DFT results

KRbAg<sub>2</sub>O<sub>4</sub> (space group Amm2) was studied in MACE-MPA-0 (machine-learned potential), where its S-wave velocity of the polycrystalline material equals 1.904 km s⁻¹ and its Debye temperature from elastic constants equals 228.7 K.
Within PET-OMAD-S (machine-learned potential), La<sub>2</sub>YIn<sub>3</sub>Se<sub>6</sub> (space group C2/m) is found to have a S-wave velocity of the polycrystalline material of 1.653 km s⁻¹ and a Debye temperature from elastic constants of 179.4 K.
Within PBEsol, ordered In<sub>0.2</sub>Ga<sub>0.8</sub>P (space group I-4m2) is found to have a S-wave velocity of the polycrystalline material of 3.318 km s⁻¹ and a Debye temperature from elastic constants of 397.3 K.
Within SevenNet-0 (machine-learned potential), Cs6K4CuAgSb4 (space group P2/m) is found to have a S-wave velocity of the polycrystalline material of 1.306 km s⁻¹ and a Debye temperature from elastic constants of 124.1 K.
Ca<sub>4</sub>HfPtO<sub>8</sub> (space group P2/m) was studied in PBEsol, where its S-wave velocity of the polycrystalline material equals 3.277 km s⁻¹ and its Debye temperature from elastic constants equals 466.3 K.
Within LDA, Sn2GeSe4 (space group C2/m) is found to have a S-wave velocity of the polycrystalline material of 1.764 km s⁻¹ and a Debye temperature from elastic constants of 202.2 K.
Within PET-OMAD-S (machine-learned potential), Pb<sub>4</sub>SnSe<sub>3</sub>TeS (space group Pm) is found to have a S-wave velocity of the polycrystalline material of 1.484 km s⁻¹ and a Debye temperature from elastic constants of 161.3 K.
Within SevenNet-0 (machine-learned potential), V2SnPtS7Te (space group Cm) is found to have a S-wave velocity of the polycrystalline material of 1.737 km s⁻¹ and a Debye temperature from elastic constants of 209.3 K.
Within PET-MAD-S 1.6+D3(BJ) (machine-learned potential), CsHg<sub>2</sub>TlTeSe<sub>3</sub> (space group P1) is found to have a S-wave velocity of the polycrystalline material of 1.116 km s⁻¹ and a Debye temperature from elastic constants of 112.2 K.
Within MACE-MPA-0 (machine-learned potential), Zn<sub>5</sub>Cd<sub>3</sub>S<sub>2</sub>Se<sub>4</sub>Te<sub>2</sub> (space group Cm) is found to have a S-wave velocity of the polycrystalline material of 1.922 km s⁻¹ and a Debye temperature from elastic constants of 214.7 K.
Cr<sub>3</sub>Mo<sub>3</sub>Ge<sub>2</sub> (space group R32) was studied in SevenNet-l3i5 (machine-learned potential), where its S-wave velocity of the polycrystalline material equals 2.824 km s⁻¹ and its Debye temperature from elastic constants equals 395.4 K.
Within PBEsol, Co<sub>5</sub>CuGa<sub>4</sub> (space group P4/mmm) is found to have a S-wave velocity of the polycrystalline material of 3.076 km s⁻¹ and a Debye temperature from elastic constants of 456.2 K.
Zn<sub>5</sub>TeS<sub>2</sub>Se<sub>2</sub> (space group P1) was studied in PET-MAD-S 1.6 (machine-learned potential), where its S-wave velocity of the polycrystalline material equals 2.455 km s⁻¹ and its Debye temperature from elastic constants equals 289.1 K.
Within PET-MAD-S 1.6 (machine-learned potential), Sr2Pd2SiGe5 (space group Amm2) is found to have a S-wave velocity of the polycrystalline material of 2.225 km s⁻¹ and a Debye temperature from elastic constants of 271.8 K.
Within PET-OMat-S (machine-learned potential), FeCoPt<sub>3</sub>Ni<sub>4</sub> (space group Cm) is found to have a S-wave velocity of the polycrystalline material of 2.542 km s⁻¹ and a Debye temperature from elastic constants of 358.9 K.
Cu<sub>8</sub>Zn<sub>2</sub>GaGe (space group P-1) was studied in MACE-MPA-0 (machine-learned potential), where its S-wave velocity of the polycrystalline material equals 2.012 km s⁻¹ and its Debye temperature from elastic constants equals 287.9 K.
Zn<sub>3</sub>HgS<sub>2</sub>Se<sub>2</sub> (space group C2) was studied in MACE-MPA-0 (machine-learned potential), where its S-wave velocity of the polycrystalline material equals 2.089 km s⁻¹ and its Debye temperature from elastic constants equals 243.2 K.
Within MACE-MPA-0 (machine-learned potential), NiPd<sub>4</sub>Ag<sub>3</sub> (space group Fmmm) is found to have a S-wave velocity of the polycrystalline material of 1.886 km s⁻¹ and a Debye temperature from elastic constants of 251.7 K.
Within PET-MAD-S 1.6 (machine-learned potential), Ba<sub>2</sub>Na<sub>2</sub>SeSF<sub>2</sub> (space group Imma) is found to have a S-wave velocity of the polycrystalline material of 2.311 km s⁻¹ and a Debye temperature from elastic constants of 267.3 K.
Within SevenNet-l3i5 (machine-learned potential), SrCdH4F8 (space group F222) is found to have a S-wave velocity of the polycrystalline material of 2.170 km s⁻¹ and a Debye temperature from elastic constants of 318.7 K.
Within SevenNet-0 (machine-learned potential), Nb5VMoMn (space group Amm2) is found to have a S-wave velocity of the polycrystalline material of 1.828 km s⁻¹ and a Debye temperature from elastic constants of 243.3 K.
Ti<sub>2</sub>RuFe<sub>2</sub>IrZnGa (space group I2<sub>1</sub>2<sub>1</sub>2<sub>1</sub>) was studied in MACE-MPA-0 (machine-learned potential), where its S-wave velocity of the polycrystalline material equals 2.963 km s⁻¹ and its Debye temperature from elastic constants equals 413.0 K.
La8Te11S (space group C2) was studied in PET-OMat-S+D3(BJ) (machine-learned potential), where its S-wave velocity of the polycrystalline material equals 1.621 km s⁻¹ and its Debye temperature from elastic constants equals 159.2 K.
Within PET-OMat-S (machine-learned potential), HfZrMoGe<sub>2</sub> (space group Cmmm) is found to have a S-wave velocity of the polycrystalline material of 3.126 km s⁻¹ and a Debye temperature from elastic constants of 395.4 K.
Within MACE-MPA-0 (machine-learned potential), Ni2ZnSn3Pb (space group Cm) is found to have a S-wave velocity of the polycrystalline material of 1.847 km s⁻¹ and a Debye temperature from elastic constants of 223.2 K.
Hf<sub>4</sub>Ti<sub>2</sub>Si<sub>3</sub>Ge (space group Cm) was studied in MACE-MPA-0 (machine-learned potential), where its S-wave velocity of the polycrystalline material equals 2.807 km s⁻¹ and its Debye temperature from elastic constants equals 358.4 K.
Within SevenNet-l3i5 (machine-learned potential), NbTaMo<sub>7</sub> (space group Fmm2) is found to have a S-wave velocity of the polycrystalline material of 2.060 km s⁻¹ and a Debye temperature from elastic constants of 273.9 K.
Within MACE-MPA-0 (machine-learned potential), Zr<sub>5</sub>Ti<sub>3</sub>Co<sub>2</sub>Ag<sub>6</sub> (space group I4mm) is found to have a S-wave velocity of the polycrystalline material of 1.779 km s⁻¹ and a Debye temperature from elastic constants of 228.2 K.
Within PET-OMat-S (machine-learned potential), HfZr<sub>3</sub>Ru<sub>4</sub>Co<sub>16</sub> (space group P-43m) is found to have a S-wave velocity of the polycrystalline material of 2.672 km s⁻¹ and a Debye temperature from elastic constants of 380.1 K.
Ta<sub>3</sub>WN<sub>4</sub> (space group C2) was studied in MACE-MPA-0 (machine-learned potential), where its S-wave velocity of the polycrystalline material equals 2.831 km s⁻¹ and its Debye temperature from elastic constants equals 429.2 K.
Within PBEsol, Zr<sub>3</sub>ScCo<sub>8</sub>Al<sub>4</sub> (space group Pm-3m) is found to have a S-wave velocity of the polycrystalline material of 3.083 km s⁻¹ and a Debye temperature from elastic constants of 433.1 K.
Zr4TaNbSi4 (space group P4/m) was studied in SevenNet-l3i5 (machine-learned potential), where its S-wave velocity of the polycrystalline material equals 3.175 km s⁻¹ and its Debye temperature from elastic constants equals 404.1 K.